Computed values

[EAM (force field)] CoNiPt2 (Pmmm), Pmmm order with 50% unlike pairs: energy relative to the Pmmm ordering with 17% unlike pairs = 0.271 meV per atom